Calculated properties

Formula  Symmetry  Functional  Mean plasma frequency [eV]
ScZr4N  C2/c  r2SCAN, from the Fermi surface  2.00
shandite Ni3Sn2S2  -  r2SCAN, from the Fermi surface  3.26
A15 Mo3Si  Pm-3n  r2SCAN, from the Fermi surface  5.75
Li2SrAg2  P4/mmm  r2SCAN, from the Fermi surface  5.01
K2SnSb  Pbcm  r2SCAN, from the Fermi surface  2.17
Cu3In  Pmmn  r2SCAN, from the Fermi surface  8.23
Mg3Cu4Al2  C2/m  r2SCAN, from the Fermi surface  4.80
Ba2Ag2Sn  C2/c  r2SCAN+rVV10, from the Fermi surface  0.89
Nb6Mo5Pt  Immm  r2SCAN, from the Fermi surface  4.55
CaMo6Te8  R-3  r2SCAN+rVV10, from the Fermi surface  1.12
Ca4GaSn3  Pmm2  r2SCAN, from the Fermi surface  2.37
V3C  P6_322  r2SCAN, from the Fermi surface  3.06
HfTi3N4  Pm-3m  r2SCAN, from the Fermi surface  7.35
TaNiPt2  Pmmn  r2SCAN, from the Fermi surface  3.90
LaYIn6  P4/mmm  r2SCAN, from the Fermi surface  5.78
Pt5Se4  I4/m  r2SCAN, from the Fermi surface  3.36
NaNb2O4  Imm2  r2SCAN, from the Fermi surface  2.40
ErNi2Ge2  I4/mmm  r2SCAN, from the Fermi surface  4.99
Ti5Ge3  P6_3/mcm  r2SCAN, from the Fermi surface  2.41
Mo3Ru  Pm-3n  r2SCAN, from the Fermi surface  5.04
LiHf3N4  I4/mmm  r2SCAN, from the Fermi surface  5.01
TiCo4Al3  R-3m  r2SCAN, from the Fermi surface  3.45
Cr2B3  Cmcm  r2SCAN, from the Fermi surface  2.31
Pd4ZnAl3  R3  r2SCAN, from the Fermi surface  5.57
PdPtTe3  R-3m  r2SCAN, from the Fermi surface  3.62
Sc2TaCo3  P-3m1  r2SCAN+rVV10, from the Fermi surface  3.72
Rh2TiSn  I4/mmm  r2SCAN, from the Fermi surface  2.65
Li2Ag  P6/mmm  r2SCAN+rVV10, from the Fermi surface  6.67
Nb3C2  R-3m  r2SCAN+rVV10, from the Fermi surface  5.13
Lu3NiGa5  P-62m  r2SCAN, from the Fermi surface  3.05
ZrTi3C4  Cmmm  r2SCAN, from the Fermi surface  3.53
ZrAl4C4  P-3m1  r2SCAN, from the Fermi surface  1.83